| Formula | System | Method | Remark | ²⁹Si isotropic hyperfine coupling constant [MHz] | Axial component b of the ²⁹Si hyperfine tensor (A∥ = a + 2b) [MHz] |
|---|---|---|---|---|---|
| 4H-SiC | S on the C site, 4H polytype, charge +1, spin 1/2, on the hexagonal site of C, about Cs symmetry, nucleus: Si with 3 C at 1.84 Å and 1 S at 2.31 Å, with the most spin | DD-PBE0 on HSE06 geometries | the isotropic part lacks core polarization | -47.1 | -28.7 |
| Si | complex of a Cr interstitial and a substitutional In dopant, charge 0, spin 5/2, about C3v symmetry, nucleus: Si with 3 Si at 2.33 to 2.37 Å, 1 In at 2.60 Å and 1 Cr at 2.81 Å, 2.81 Å from the atom with the most spin, mean of 3 alike | DD-PBE0 on HSE06 geometries | the isotropic part lacks core polarization | -0.37 | -1.54 |